Computed values

At the r²SCAN+rVV10 level, Li3PS4 in Pmn21 shows a rigidity modulus of 14 GPa and an elastic modulus of 38 GPa. In experiments on Li3PS4 (amorphous), the Young's modulus is 17 GPa (75Li2S-25P2S5 glass, approximate, compression stress-strain curve).